Calculated properties

crystal; symmetry; system; functional; result
InAlP2; P-4m2; interstitial O; r²SCAN; "Bader charge on O for defect charge state q = 0 -1.65 e; Bader charge on O for defect charge state q = -2 -1.63 e"
cubic ordered Mg0.125Zn0.875Se; F-43m; substitutional O impurity at the Se site (O_Se), an ordered alloy, on the 16e site with 3 Zn + 1 Mg neighbours at a mean 2.47 Å; r²SCAN; Bader charge on O for defect charge state q = 0 -1.39 e
rhombohedral Bi2Te3; R-3m; O on Te's site, on the 6c site with 3 Bi + 2 Te neighbours at a mean 3.36 Å; r²SCAN+rVV10; Bader charge on O for defect charge state q = 0 -1.17 e